A Ge-on-Mg antisite in ordered Mg0.5Cd0.5GeAs2 in #82 (under the most favorable growth conditions for the defect) was studied in r2SCAN+rVV10 with HSE06 band edges, where its formation energy ΔEf with the Fermi level at the center of the bandgap equals 1.01 eV.